| Formula | Space group | Case | Theory | Remark | Substitutional energy [eV] |
|---|---|---|---|---|---|
| Ag5PS4Cl2 | Amm2, orthorhombic | Si at the P position (SiP), 1 in 4 | vdW-DF-C09 | doubtful: it includes the strain energy of another functional's geometry | -0.66 |
| Al2NiPt | I4/mmm, tetragonal | Pd at the Pt position (PdPt), 1 in 8 | MACE-MPA-0 (machine-learned potential) | - | 0.38 |
| hexagonal InN | - | C at the N position (CN), 1 in 18 | LDA | - | 3.65 |
| PdTeSe | P3m1, trigonal | P at the Se position (PSe), 1 in 9 | PET-OMat-S (machine-learned potential) | - | 0.66 |
| MAX-phase Ti2CGe | - | Mo at the Ti position (MoTi), 1 in 16 | GGA-PBE | - | 1.16 |
| Al2Se3 | R3, rhombohedral | P at the Se position (PSe) (site 2 of 4), 1 in 24 | r²SCAN | - | 0.99 |
| Pt2GeSi | Pmc21 | Zn substituting for Si, 1 in 8 | PET-OMat-S (machine-learned potential) | - | -0.03 |
| tetragonal TlInTe2 | I4/mcm | Mg substituting for Tl, 1 in 8 | GGA-PBE | doubtful | 0.50 |
| ordered Sn0.25Si0.25Ge0.5 | R3m, rhombohedral | Ga at the Si position (GaSi), 1 in 7 | PET-MAD-S 1.6 (machine-learned potential) | - | -0.51 |
| ordered Si0.5Ge0.25Sn0.25 | P3m1, trigonal | Ga at the Si position (GaSi) (next to 1 Si and 3 Sn), 1 in 18 | r²SCAN | doubtful: it includes the strain energy of another functional's geometry | 0.03 |
| ordered W0.75Mo0.25SeTe | Pm, monoclinic | Sb at the W position (SbW) (next to 4 Se, 2 Te and 2 W), 1 in 6 | SevenNet-0 (machine-learned potential) | doubtful: it includes the strain energy of another functional's geometry | 1.39 |
| AlInYN3 | P3m1, trigonal | Ti at the Al position (TiAl), 1 in 9 | GGA-PBE | - | -0.61 |
| ordered Al1.5Ga0.5O3 | Cm, monoclinic | N at the O position (NO) (site 3 of 6), 1 in 24 | SevenNet-0 (machine-learned potential) | - | 5.18 |
| PbCdSSe | R3m, rhombohedral | Zn at the Cd position (ZnCd), 1 in 7 | SevenNet-0 (machine-learned potential) | - | 0.18 |
| ThSiS | I4/mmm, tetragonal | Ge at the Si position (GeSi), 1 in 10 | GGA-PBEsol | - | -0.21 |
| ordered RuGe0.25Si0.75 | R3, rhombohedral | Al at the Ge position (AlGe), 1 in 4 | GGA-PBEsol | - | -0.55 |